{"compound": "InPd2", "space_group": "No. 12", "method": "r²SCAN", "unscreened plasma energy of free electrons [eV]": 5.89, "least unscreened plasma energy over polarisations [eV]": 4.29, "plasmonic quality −ε1/ε2 at 633 nm": 0.51, "sunlight absorbed by an opaque piece [%]": 35, "daylight through a 10 nm film [%]": 29, "width of hyperbolic range [eV]": 0.00}
{"compound": "Ta3HfC4", "space_group": "No. 221", "method": "r²SCAN", "mean Bader charge (Hf) [e]": 2.03, "mean Bader charge (Ta) [e]": 2.01, "mean Bader charge (C) [e]": -2.02}
{"compound": "SnTiAg2S4", "space_group": "No. 31", "method": "r²SCAN", "elastic constant (C11) [GPa]": 95.6, "elastic constant (C12) [GPa]": 36.1, "elastic constant (C13) [GPa]": 39.7, "elastic constant (C22) [GPa]": 45.4, "elastic constant (C23) [GPa]": 23.7, "elastic constant (C33) [GPa]": 54.8}
{"compound": "Na2MnN4H8", "space_group": "No. 14", "method": "r²SCAN", "mean Bader basin volume (Na) [Å³]": 8.9, "mean Bader basin volume (Mn) [Å³]": 13.7, "mean Bader basin volume (N) [Å³]": 18.4, "mean Bader basin volume (H) [Å³]": 4.3}